Calculations on a free-standing Hf₀.₅Zr₀.₅O₂ slab (parent phase: monoclinic P21/c, orientation: (100), cation layers: 6) (clean (2×1) slab, Hf planes alternating with Zr planes) with HSE06 on r2SCAN+rVV10 geometries (remark: not checked against measurements) yield a surface energy γ (mean of both faces) of 1.71 J/m², an energy above the bulk monoclinic (P21/c) polymorph of 489.4 meV per cation and an absolute difference in E_vac between the top and bottom surfaces of 0.00 eV.
With detailed balance with unit sticking on optB88-vdW//rev-vdW-DF2, we obtain for HCOOH on the (111) surface of nickel (remark: the same calculation in rev-vdW-DF2 missed its lab check on binding energies) a desorption rate constant at 200 °C, log10(k/s⁻¹) of 9.2, a desorption rate constant at 300 °C, log10(k/s⁻¹) of 10.4 and a desorption rate constant at 400 °C, log10(k/s⁻¹) of 11.2.
With r2SCAN-D4//ωB97X-D3(BJ), we obtain for the gas-phase DEA pathway of WO(NH₂) with WO⁻ as the ionic fragment and NH₂ as the neutral fragment (remark: not checked against measurements) a thermodynamic threshold energy at 0 K of 3.09 eV.
With ωB97M-V//ωB97X-D3(BJ), we obtain for gaseous SiMe2(OEt) (name: ethoxodimethylsilicon) a Si(3p) character of the attached electron's orbital at the anion's equilibrium geometry of 53 %, a Si(3s) character of the attached electron's orbital at the anion's equilibrium geometry of 21 %, a H(1s) character of the attached electron's orbital at the anion's equilibrium geometry of 7 %, a C(2p) character of the attached electron's orbital at the anion's equilibrium geometry of 6 %, an O(2p) character of the attached electron's orbital at the anion's equilibrium geometry of 6 % and a fraction of the relaxed anion's excess-electron orbital outside the occupied free-atom shells of 5 %.
Calculations on the gas-phase ion-pair formation e⁻ + Y(SMe)3 → Y(SMe)2⁺ + SMe⁻ + e⁻ with ωB97M-V//ωB97X-D3(BJ) (remark: not checked against measurements) yield a thermodynamic threshold energy at 0 K of 7.79 eV.
With r2SCAN+rVV10//rev-vdW-DF2, we obtain for the reaction Pt(CH2CHCH2)2(g) + SiH4(g) → PtSi(s) + 2 CH3CHCH2(g) + H2(g) (remark: this method missed its lab check, putting depositions too far uphill) a ZPE-uncorrected reaction energy (electronic energies only) of -3.58 eV, a free energy change of the reaction at 200 °C, 1 bar of each gas of -4.24 eV, a free energy change of the reaction at 300 °C, 1 bar of each gas of -4.40 eV and a free energy change of the reaction at 400 °C, 1 bar of each gas of -4.56 eV.
With scalar-relativistic r2SCAN, we obtain for a neutral In atom interacting with a neutral W atom in vacuum (lowest-energy electronic solution found) a relative energy E_rel of the second-lowest vs. the lowest electronic configuration found at 0.9 Å of 0.12 eV, a relative energy E_rel of the second-lowest vs. the lowest electronic configuration found at 1 Å of 0.11 eV, a relative energy E_rel of the second-lowest vs. the lowest electronic configuration found at 1.1 Å of 0.27 eV, a relative energy E_rel of the second-lowest vs. the lowest electronic configuration found at 1.2 Å of 0.05 eV, a relative energy E_rel of the second-lowest vs. the lowest electronic configuration found at 1.3 Å of 0.02 eV and a relative energy E_rel of the second-lowest vs. the lowest electronic configuration found at 1.4 Å of 0.62 eV.
Calculations on the band of the As-H stretch of AsH2 bonded to Si (the higher in wavenumber of 2 such; one mode per cell) at the reacting site after the step AsH3(g) → AsH2* + H* (at neighbouring atoms of two dimers in one row (bare Si and bare Ge)) on clean Si(001)-2×1 (2.4 nm² cell) with r2SCAN+rVV10 (remark: not checked against measurements; this method's intensities are noisy on Si and Ge, and weak ones by twofold or more; the product may have lower forms) yield an infrared intensity per cell for polarization perpendicular to the surface of 4.3 km/mol.
Calculations on the reaction Hf(NMe2)4 → C8H23HfN4* + H* (by C-H scission; Hf(NMe2)4 = tetrakis(dimethylamido)hafnium) at a full inhibitor layer of trimethoxy(phenyl)silane (bound by SiPh(OMe)3 → SiC9H13O3* + ½ H2; 1.3 per nm²), less one molecule per cell, on W (110), bare (surface cell area 1.48 nm²) with r2SCAN+rVV10 yield a q_Bader of the reacting W atom at the transition state of 0.14 e, a q_Bader of the reacting C atom at the transition state of 0.16 e and a q_Bader of the reacting H atom at the transition state of -0.18 e.
With LDA on r2SCAN+rVV10 geometries, we obtain for a Pca2_1 Hf₀.₅Zr₀.₅O₂(001) ferroelectric capacitor with Ni(001) electrodes under short-circuit boundary conditions (8 cation layers, ordered cation arrangement, fcc nickel pseudomorphic to the film, single ferroelectric domain, abrupt junctions, P relative to centrosymmetric cubic fluorite) (remark: not checked against measurements) a normal component of the electric field within the film (negative if directed against the polarisation) of 0.9 MV/cm.
With rev-vdW-DF2, we obtain for substitutional Cu on the Mo site in freestanding 2H-MoSe₂ monolayer (remark: not checked against measurements) a neutral-state formation energy (reference phases: FCC Cu, BCC Mo) of 4.94 eV.
Calculations on the reaction TiI4(g) + 10/3 SiH3CH3(g) → TiSi2(s) + 4/3 SiI3CH3(g) + 4 H2(g) + 2 CH4(g) with optB88-vdW//rev-vdW-DF2 (remark: this method missed its lab check, putting depositions too far uphill) yield a ZPE-uncorrected reaction energy (electronic energies only) of -0.43 eV, a free energy change of the reaction at 200 °C, 1 bar of each gas of -1.72 eV, a free energy change of the reaction at 300 °C, 1 bar of each gas of -1.98 eV and a free energy change of the reaction at 400 °C, 1 bar of each gas of -2.25 eV.